Q: What does HSE06 give for InAsS (P3m1)?
A: The calculated min. direct gap is 0.25 eV and the calculated E$_g$^SOC is 0.23 eV.

Task: estimate the the study of adsorption in HSE06 (starting from r²SCAN's structures) result for a (0 0 1) slab of TaWAu (P4/mmm).
Answer: HSE06 adsorption energy of H -0.20 eV